Simulation summary

| compound | symmetry | system | functional | remark | ΔE_f [eV] |
|---|---|---|---|---|---|
| Ta₄Cu₃ | P6/mmm, hexagonal | neutral Cu-on-Ta antisite defect (14-fold site), 28-atom cell, Cu-rich growth conditions | mBEEF | doubtful: it includes the strain energy of another functional's geometry | 1.14 |
| Pb₅CdSe₃Te₃ | P1, triclinic | neutral Pb vacancy defect (next to 5 Se and 1 Te), pure-element reservoirs, 24-atom supercell | HSE06 | doubtful: it includes the strain energy of another functional's geometry | 2.08 |
| Hf₂Pd₉Bi | P4/mmm, tetragonal | neutral Bi-on-Pd antisite defect (site 1 of 4), pure-element reservoirs, 24-atom supercell | PET-OMAD-S (machine-learned potential) | doubtful: the cell, or its vacuum, may be too small for this result | 2.41 |
| Mg₈ScPt₆ | R-3, rhombohedral | neutral Mg vacancy defect (11-fold site), pure-element reservoirs, 30-atom supercell | PBEsol | - | 2.20 |
| ordered Ta₀.₆Nb₀.₄N | P-6m2, hexagonal | neutral Ta-on-Nb antisite defect, pure-element reservoirs, 40-atom supercell | r²SCAN+SOC | - | 0.00 |
| YAlSn2 | P4/mmm | neutral H interstitial, 32-atom cell, from the pure elements | r2SCAN | doubtful | 0.83 |
| Rb2CrH5 | P4/mmm | neutral Rb vacancy, 32-atom cell, from the pure elements | TM | not the ground state; doubtful: it includes the strain energy of another functional's geometry | 3.54 |
| GdAlO3 | Imma | neutral Gd vacancy, 40-atom cell, from the pure elements | MACE-MPA-0 (machine-learned potential) | - | 11.09 |
| Sc₂InN₃ | C2/c, monoclinic | neutral Sc vacancy defect (site 1 of 2), pure-element reservoirs, 36-atom supercell | r2SCAN | - | 9.88 |
| CuIn4MnSe8 | R3m | neutral In vacancy (6-fold site), 28-atom cell, from the pure elements | LDA | doubtful: it includes the strain energy of another functional's geometry | 2.82 |
| Ti₄NbCN₄ | R-3m, rhombohedral | neutral Ti vacancy defect (next to 3 C and 3 N), pure-element reservoirs, 40-atom supercell | PBEsol | - | 5.83 |
| Na₄TiO₄ | P-1, triclinic | neutral H in an interstitial position, pure-element reservoirs, 36-atom supercell | r2SCAN | - | 1.95 |
| TiAu2Sn | P4/mmm | neutral Sn vacancy, 32-atom cell, from the pure elements | OFR2 | doubtful: it includes the strain energy of another functional's geometry | 1.91 |
| Nb₃WV₂C₆ | Pm, monoclinic | neutral Nb vacancy defect (site 2 of 3), pure-element reservoirs, 24-atom supercell | r²SCAN+D3(BJ)+SOC | - | 4.28 |
| Al6N5P | P31m | neutral N vacancy (site 2 of 2), 36-atom cell, from the pure elements | HSE06 | - | 5.33 |
| Sr₃Mg₂Au₄Ga₂ | P-3m1, trigonal | neutral Sr vacancy defect (next to 6 Au, 3 Ga and 3 Mg), pure-element reservoirs, 44-atom supercell | PBEsol | - | 2.32 |
| MgCu₆O₈ | Fm-3m, cubic | neutral Mg self-interstitial, pure-element reservoirs, 30-atom supercell | HSE06 | doubtful: it includes the strain energy of another functional's geometry | -1.60 |
| CrMnNi₆ | P4/mmm, tetragonal | neutral Ni vacancy defect (next to 4 Cr and 8 Ni), pure-element reservoirs, 32-atom supercell | PBEsol | - | 2.02 |
| RbLiCl2 | P4/nmm | neutral Li interstitial, 32-atom cell, from the pure elements | r2SCAN | - | 1.99 |
| In₄Al₃P₆As | R3m, rhombohedral | neutral In vacancy defect (site 2 of 4), pure-element reservoirs, 42-atom supercell | MACE-MPA-0+D3(BJ) (machine-learned potential) | - | 2.97 |
| YGaGe | P3m1, trigonal | neutral Ga-on-Ge antisite defect, pure-element reservoirs, 24-atom supercell | r²SCAN-L | doubtful: it includes the strain energy of another functional's geometry | -0.20 |
| In4Ga3PAs6 | P1 | neutral In vacancy (site 1 of 4), 28-atom cell, from the pure elements | MACE-MPA-0 (machine-learned potential) | - | 2.41 |
| ordered NaNbSe₁.₅S₀.₅ | P3m1, trigonal | neutral S self-interstitial, pure-element reservoirs, 32-atom supercell | LDA | doubtful: it includes the strain energy of another functional's geometry | 1.24 |
| Ru₃NiAl₄ | I4/mmm, tetragonal | neutral Al vacancy defect, pure-element reservoirs, 32-atom supercell | HSE06 | doubtful: it includes the strain energy of another functional's geometry | 5.13 |